{"formula": "amorphous InGaZnO4", "case": "Zn atom (bonded to 4 O; 2.60 Å from the defect) at interstitial H (charge -1; as a hydroxyl; nearest metals Zn at 2.3 Å, Ga at 2.4 Å, Zn at 2.6 Å, Ga at 2.7 Å and Zn at 2.7 Å)", "xc": "r²SCAN", "remark": "such values missed their lab check; a learned potential made the glass; the structure isn't a minimum in HSE06; it may ionize in a larger cell; metals trap two of the electrons, and in HSE06 such forms are almost never as stable as charge +1; includes a lasting rearrangement of the glass", "C_Q(⁶⁷Zn) [MHz]": 17.9, "asymmetry parameter of the nuclear quadrupole interaction": 0.44}
{"formula": "amorphous Ga-Zn oxide (Ga:Zn = 1:1)", "case": "Zn atom (bonded to 4 O; 3.25 Å from the defect) at interstitial H (charge -1; as H on metal; nearest metals Zn at 1.7 Å, Zn at 1.9 Å, Ga at 2.4 Å, Ga at 3.2 Å and Zn at 3.3 Å)", "xc": "r²SCAN", "remark": "such values missed their lab check; a learned potential made the glass; usually not the lowest form at this charge", "C_Q(⁶⁷Zn) [MHz]": -14.3, "asymmetry parameter of the nuclear quadrupole interaction": 0.55}
{"formula": "amorphous Ga-Zn oxide (Ga:Zn = 1:5)", "case": "Zn atom (bonded to 4 O; 3.91 Å from the defect) at interstitial H (charge -1; as H on metal; nearest metals Ga at 1.6 Å, Zn at 2.0 Å, Zn at 2.8 Å, Zn at 2.9 Å and Zn at 3.1 Å)", "xc": "LAK on r2SCAN geometries", "remark": "such values missed their lab check; a learned potential made the glass; usually not the lowest form at this charge; includes a lasting rearrangement of the glass", "C_Q(⁶⁷Zn) [MHz]": 24.5}
{"formula": "amorphous indium-zinc oxide (1:3 In:Zn)", "case": "Zn atom (bonded to 4 O at 1.93 to 2.08 Å), defect-free, quenched sample 3", "xc": "HSE06 on r2SCAN geometries", "remark": "such values missed their lab check; a learned potential made the glass", "C_Q(⁶⁷Zn) [MHz]": 18.2}
{"formula": "a-InGaZnO (In:Ga:Zn = 4:1:1)", "case": "Zn atom (bonded to 4 O at 1.92 to 2.01 Å), defect-free, quenched sample 1", "xc": "r²SCAN", "remark": "such values missed their lab check; a learned potential made the glass; the sign means little, as η is near 1", "C_Q(⁶⁷Zn) [MHz]": -15.7, "asymmetry parameter of the nuclear quadrupole interaction": 0.90}
{"formula": "amorphous In-Ga-Zn oxide (In:Ga:Zn = 1:1:4)", "case": "Zn atom (bonded to 4 O; to 5 O without the defect; 2.12 Å from the defect) at an O vacancy (charge 0; the missing O was bonded to 4 Zn; nearest metals Zn at 1.7 Å, Zn at 1.8 Å, Zn at 2.0 Å, Zn at 2.1 Å and Zn at 2.8 Å)", "xc": "r²SCAN", "remark": "such values missed their lab check; a learned potential made the glass", "C_Q(⁶⁷Zn) [MHz]": 15.1, "asymmetry parameter of the nuclear quadrupole interaction": 0.76}
{"formula": "amorphous In-Ga-Zn oxide (In:Ga:Zn = 2:1:3)", "case": "Zn atom (bonded to 5 O at 1.94 to 2.24 Å), defect-free, quenched sample 2", "xc": "r2SCAN with semicore states", "remark": "such values missed their lab check; a learned potential made the glass; the sign means little, as η is near 1", "C_Q(⁶⁷Zn) [MHz]": 14.1}
{"formula": "a-InGaZnO (In:Ga:Zn = 1:1:2)", "case": "Zn atom (bonded to 4 O at 1.90 to 2.11 Å), defect-free, quenched sample 1", "xc": "r2SCAN with semicore states", "remark": "such values missed their lab check; a learned potential made the glass", "C_Q(⁶⁷Zn) [MHz]": -24.7}